Simulation summary

formula, space group, case, theory, energy quantum of the softest of the three localised carbon vibrations with the host held fixed [meV], "C vibrational energy ħω (middle of three modes, frozen host lattice) [meV]", energy of the highest of the three local vibrational modes of C in a frozen host lattice [meV]
TiSi2, Cmcm, "interstitial C, most stable site, C next to 3 Si and 2 Ti", DFT-r2SCAN, 61, 85, 94